Calculated properties

When model 2 of the a-HfO2/a-SiO2 interface with a nearby oxygen vacancy (1.2 Å into the amorphous SiO2 from interface 1, total charge 0, reaction: Si-Si + HF → Si-F + H-Si) is calculated with RPBE (remark: one path at one site in one model; an end point may not be fully relaxed; may include a change elsewhere in the stack; the reactants have a lower arrangement; not checked against measurements), the initial-state energy relative to the isolated neutral site and gas-phase HF is 0.03 eV.

When a normal Si-N bond near the interface of a nitrided SiO2 layer on the polar faces of 4H-SiC (0.3 Å into the amorphous SiO2 from interface 1, the Si face, (0001), of 4H-SiC against nitrided SiO2, total charge 0, reaction: Si-N + HF → Si-F + H-N) is calculated with HSE06 (remark: one path at one site in one model; an end point may not be fully relaxed; the path dips below its start; not checked against measurements), the initial-state energy relative to the isolated neutral site and gas-phase HF is 0.64 eV.

We ran r2SCAN+rVV10 on missing O atom near the interface of a Si4O5N2 film on Si(001) (1.9 Å into the amorphous Si4O5N2 from interface 1, total charge 0, reaction: Si-Si + HF → Si-F + H-Si) (remark: one path at one site in one model; not checked against measurements) and found that its initial-state energy relative to the isolated neutral site and gas-phase HF is 0.10 eV, its TS energy referenced to the separated reactants, neutral site and gas-phase HF is 0.71 eV and its final-state energy on the reaction path, measured from the unreacted neutral site and isolated HF is -1.49 eV.

When missing O atom near the interface of a GeO2 film on Ge(001) (5.1 Å into the amorphous GeO2 from interface 2, total charge 0, reaction: Ge-Ge + HF → Ge-F + H-Ge) is calculated with r2SCAN+rVV10 (remark: one path at one site in one model; may include a change elsewhere in the stack; not checked against measurements), the initial-state energy relative to the isolated neutral site and gas-phase HF is -0.68 eV, the TS energy referenced to the separated reactants, neutral site and gas-phase HF is 0.55 eV and the final-state energy on the reaction path, measured from the unreacted neutral site and isolated HF is -1.47 eV.